the aqueous cleavage of the Si-As bond of Si(OH)3-AsH2 (a cluster model of arsenic-doped silicon) by F⁻ (3 further explicit waters, etchant at 1 mol/L, associative path) was studied in ωB97M-V/SMD//B3LYP-D4 (remark: this method missed its lab check; in ωB97M-V/SMD it lies below a neighboring minimum, so is no barrier from that side), where its Gibbs free energy change ΔG on going from the separated reactants to the second TS (Si–As scission) at 25 °C equals 24.6 kJ/mol.
Ir on Si's site in α-quartz SiO2 (space group P3221) (net spin 1 μB at charge -2 and 2 μB at charge -3, in a metastable form at charge -2) was studied in DD-r2SCAN (remark: a lower electronic state was found; the spin is unsure; an unsure charge correction; such values missed their lab check), where its photon energy of vertical emission on electron capture at charge -2, if radiative equals 0.77 eV, its vertical photoionization energy for electron emission from charge state -3 equals 3.81 eV, its vertical emission energy for radiative hole capture at charge state -3 equals 6.77 eV and its vertical photoionisation energy for hole release from charge state -2 equals 9.81 eV.